monoclinic zirconium dioxide, Nb_{Zr}, q = -1, S = 1, approximate C1 symmetry
functional: r²SCAN on HSE06 geometries
net spin on all the Nb atoms: 1.39 electrons
net spin on all the O atoms: 0.42 electrons
net spin on all the Zr atoms: 0.19 electrons